DFT results

With DFT (r2SCAN), we obtain for α-WB [I41/amd] a lowest principal value of ρe-ph at 300 K from the r2SCAN functional of 13.50 μΩ·cm, a ρ_max/ρ_min over crystal directions in r2SCAN of 1.38, a phonon contribution to the resistivity at 77 K (Ziman formula, r2SCAN meta-GGA) of 1.88 μΩ·cm, a temperature coefficient of the phonon-limited resistivity at 300 K in r2SCAN of 0.404 % per K, an electron transport lifetime τtr at 300 K (Drude model, r2SCAN) of 9.4 fs and a Drude plasma frequency calculated with r2SCAN of 5.90 eV.
With DFT (r2SCAN), we obtain for Sc5AsSe5 [C2/m, No. 12] a lowest principal value of ρe-ph at 300 K from the r2SCAN functional of 25.18 μΩ·cm.
Calculations on DyZrSn [P4/nmm, No. 129] with DFT (r2SCAN) yield a lowest principal value of ρe-ph at 300 K from the r2SCAN functional of 41.94 μΩ·cm.
Calculations on AlTi3N2 MAX phase with DFT (r2SCAN) yield a lowest principal value of ρe-ph at 300 K from the r2SCAN functional of 61.36 μΩ·cm.
With DFT (r2SCAN), we obtain for Ba2Nd3Te6 [C2/m, No. 12] a lowest principal value of ρe-ph at 300 K from the r2SCAN functional of 47.88 μΩ·cm.
With DFT (r2SCAN), we obtain for Sc4Ir7Ge6 [Im-3m, No. 229] a lowest principal value of ρe-ph at 300 K from the r2SCAN functional of 54.55 μΩ·cm.
Calculations on Sc4GaS3 [I4/mmm, No. 139] with DFT (r2SCAN) yield a lowest principal value of ρe-ph at 300 K from the r2SCAN functional of 23.12 μΩ·cm.
With DFT (r2SCAN), we obtain for HfTi4N4 [C2/m, No. 12] a lowest principal value of ρe-ph at 300 K from the r2SCAN functional of 51.26 μΩ·cm, a ρ_max/ρ_min over crystal directions in r2SCAN of 1.55, a phonon contribution to the resistivity at 77 K (Ziman formula, r2SCAN meta-GGA) of 4.76 μΩ·cm, a temperature coefficient of the phonon-limited resistivity at 300 K in r2SCAN of 0.440 % per K, an electron transport lifetime τtr at 300 K (Drude model, r2SCAN) of 7.1 fs and a Drude plasma frequency calculated with r2SCAN of 3.44 eV.
With DFT (r2SCAN), we obtain for Sc6As5Se [C2/m, No. 12] a lowest principal value of ρe-ph at 300 K from the r2SCAN functional of 15.94 μΩ·cm and a weight resistivity due to phonon scattering (T = 300 K) of 79.0 μΩ cm g/cm³.
With DFT (r2SCAN), we obtain for LaScSi3 [Cmcm] a lowest principal value of ρe-ph at 300 K from the r2SCAN functional of 22.86 μΩ·cm, a ρ_max/ρ_min over crystal directions in r2SCAN of 2.82, a phonon contribution to the resistivity at 77 K (Ziman formula, r2SCAN meta-GGA) of 4.25 μΩ·cm, a temperature coefficient of the phonon-limited resistivity at 300 K in r2SCAN of 0.395 % per K, an electron transport lifetime τtr at 300 K (Drude model, r2SCAN) of 12.4 fs and a Drude plasma frequency calculated with r2SCAN of 3.20 eV.
With DFT (r2SCAN), we obtain for Nd6MgS8 [Fm-3m, No. 225] a lowest principal value of ρe-ph at 300 K from the r2SCAN functional of 24.98 μΩ·cm.
With DFT (r2SCAN), we obtain for Nd5Mg2 [C2/c, No. 15] a lowest principal value of ρe-ph at 300 K from the r2SCAN functional of 335.03 μΩ·cm.